Simulation summary

CsZnSb in P-6m2 was studied in DFT (PBEsol), where its hole conductivity effective mass (directional harmonic mean) equals 0.114 m₀, its arithmetic mean of the Voigt and Reuss shear moduli equals 17.89 GPa, its Young's modulus (Voigt–Reuss–Hill average) equals 44.09 GPa, its single-crystal elastic constant C11 equals 72.66 GPa and its single-crystal elastic constant C12 equals 24.40 GPa.
Within r2SCAN meta-GGA, RuPd in R-3m, rhombohedral (remark: doubtful) is found to have a bulk resistivity at room temperature of 17 μΩ·cm.
ordered Ba0.5Ca0.5S in R-3m, rhombohedral (keeping the SrCaS2 lattice) was studied in HSE06 hybrid DFT, where its theoretical lowest direct band-gap energy E_dir equals 3.336 eV.
BaAl2H2 in P-3m1 was studied in PBEsol+D3(BJ), where its V/N equals 17 Å^3/atom.